DFT results

r2SCAN+rVV10 run on slab model of the tetragonal Hf0.5Zr0.5O2 (101) surface (P42/nmc, free-standing, 6 cation layers), indexed on a 3.6 × 3.6 × 5.2 Å cell, Hf and Zr in alternate planes, with 2 H2O taken up on each face, doped with 1 Ge for Hf per 45 Å² cell, dopants in the outermost cation layer at the face with the higher vacuum level before doping (remark: not checked against measurements; sensitive to the arrangement of H) finished: ΔE_vac(doped) − ΔE_vac(undoped), both taken as the originally higher-E_vac face minus the originally lower one = -0.16 eV
PBEsol on r2SCAN+rVV10 geometries run on m-HfO2 (-111) slab in vacuum (P21/c, 6 cation layers), with 2 H2O taken up on each face, doped with 1 Ti for Hf per 44 Å² cell, dopants in the outermost cation layer (remark: not checked against measurements; sensitive to the arrangement of H) finished: doping-induced change in the vacuum level difference (dopant-side surface minus opposite surface) = 0.14 eV
LDA on r2SCAN+rVV10 geometries run on polar o-phase (Pca21) Hf0.5Zr0.5O2 (001) film with 6 layers of metal ions and vacuum on both sides, polar axis c, Hf and Zr in alternating planes, 1×2 cell, with 2 OH⁻ on the positive face and 2 H⁺ on the negative face, doped with 2 In for Hf and 1 O vacancy per 53 Å² cell, dopants in the middle layers (remark: not checked against measurements; includes a rearrangement of a face; sensitive to the arrangement of H; its sign can depend on which middle layer the dopants took) finished: Δ[E_vac(+P face) − E_vac(−P face)] on doping = -1.21 eV
LDA on r2SCAN+rVV10 geometries run on a free-standing (001) film of 6 cation layers cut from polar orthorhombic (Pca21) Hf0.5Zr0.5O2, polar axis c, Hf and Zr in alternate planes, 1×2 cell, with 2 × (OH⁻ added on the positive face and H⁺ added on the negative face), doped with 1 Y for Hf and 1 interstitial H per 53 Å² cell, dopants in the middle layers (remark: not checked against measurements; sensitive to the arrangement of H; its sign can depend on which middle layer the dopants took) finished: Δ[E_vac(+P face) − E_vac(−P face)] on doping = 0.20 eV
r2SCAN+rVV10 run on m-Hf0.5Zr0.5O2 (001) slab in vacuum (P21/c, 6 cation layers), Hf and Zr in alternate planes, 2×1 cell, bare, doped with 1 Ti for Hf per 53 Å² cell, dopants in the middle layers (remark: not checked against measurements; its sign can depend on which middle layer the dopants took) finished: ΔE_vac(doped) − ΔE_vac(undoped), both taken as the originally higher-E_vac face minus the originally lower one = 0.07 eV
PBEsol on r2SCAN+rVV10 geometries run on polar o-phase (Pca21) ZrO2 (001) film with 6 layers of metal ions and vacuum on both sides, P ∥ c, 1×2 supercell of area 53 Å², 2 OH⁻/H⁺ adsorbate pairs on the +/− polar faces, 2 Sm on Zr sites plus 1 V_O, dopants in the first cation layer at the + face (remark: not checked against measurements; includes a lasting rearrangement of the host; sensitive to the arrangement of H) finished: Δ[E_vac(+P face) − E_vac(−P face)] on doping = -0.22 eV
r2SCAN on r2SCAN+rVV10 geometries run on m-ZrO2 (-111) slab in vacuum (P21/c, 6 cation layers), 2 H2O on each face, 1 Sr_Zr + 1 V_O per 44 Å² cell, dopants in the surface cation layer (remark: not checked against measurements; includes a lasting rearrangement of the host; sensitive to the arrangement of H) finished: doping-induced change in the vacuum level difference (dopant-side surface minus opposite surface) = -0.85 eV
LDA on r2SCAN+rVV10 geometries run on polar o-phase (Pca21) HfO2 (111) film with 6 layers of metal ions and vacuum on both sides, polar axis c, with 1 × (OH⁻ added on the positive face and H⁺ added on the negative face), doped with 2 N for O and 1 O vacancy per 45 Å² cell, dopants in the middle layers (remark: not checked against measurements; the doped film is only metastable; sensitive to the arrangement of H; its sign can depend on which middle layer the dopants took) finished: Δ[E_vac(+P face) − E_vac(−P face)] on doping = 0.11 eV
r2SCAN on r2SCAN+rVV10 geometries run on a free-standing (0001) film of 7 cation layers cut from wurtzite (P63mc) AlN, 2×2 cell, with 3 × (OH⁻ added on the positive face and H⁺ added on the negative face), doped with 1 In for Al per 33 Å² cell, dopants in the outermost cation layer at the polarization's negative face (remark: not checked against measurements; sensitive to the arrangement of H) finished: Δ[E_vac(+P face) − E_vac(−P face)] on doping = 0.01 eV
r2SCAN on r2SCAN+rVV10 geometries run on polar o-phase (Pca21) HfO2 (001) film with 6 layers of metal ions and vacuum on both sides, c as the polar axis, (1×2) cell, adsorbates: 2 OH⁻ (positive face) and 2 H⁺ (negative face), defects per 52 Å² cell: 2 Lu_Hf and 1 V_O, dopant site: outermost cation layer at the negative polar face (remark: not checked against measurements; sensitive to the arrangement of H) finished: Δ[E_vac(+P face) − E_vac(−P face)] on doping = -0.94 eV
r2SCAN+rVV10 run on polar o-phase (Pca21) HfO2 (111) film with 6 layers of metal ions and vacuum on both sides, c as the polar axis, (1×2) cell, adsorbates: 2 OH⁻ (positive face) and 2 H⁺ (negative face), defects per 90 Å² cell: 2 La_Hf and 1 V_O, dopant site: outermost cation layer at the negative polar face (remark: not checked against measurements; includes a lasting rearrangement of the host; sensitive to the arrangement of H) finished: Δ[E_vac(+P face) − E_vac(−P face)] on doping = 0.60 eV
r2SCAN on r2SCAN+rVV10 geometries run on a free-standing (101) film of 6 cation layers cut from tetragonal (P42/nmc) Hf0.5Zr0.5O2, indexed on a 3.6 × 3.6 × 5.2 Å cell, Hf and Zr in alternate planes, with 2 H2O taken up on each face, doped with 1 Si for Hf per 45 Å² cell, dopants in the middle layers (remark: not checked against measurements; sensitive to the arrangement of H; its sign can depend on which middle layer the dopants took) finished: ΔE_vac(doped) − ΔE_vac(undoped), both taken as the originally higher-E_vac face minus the originally lower one = -0.08 eV